Q: What does r²SCAN ΔSCF on r²SCAN+rVV10 geometries give for a surface Ga atom (bonded to 3 O, and to Cl of the adsorbate; 1.3 Å below the adsorbate-free surface's top heavy atom) beside reacted Si2Cl6 (split into Cl5Si2 (on O) and Cl (on Ga)) on a-InGaZnO4 with OH coverage of 6.9 nm⁻² (coverage 0.86 per nm²) (remark: its lab check passed, but had no case like this; one small patch, and a learned potential made the glass; the surface is metastable, as it has a lower form; other products may be lower)?
A: The core-level Ga 2p3/2 binding-energy shift (relative to the substrate's own line) is 0.76 eV, the initial-state part of the Ga 2p3/2 shift (relative to the substrate's own line) is 0.52 eV and the final-state (screening) part of the Ga 2p3/2 shift (relative to the substrate's own line) is 0.24 eV.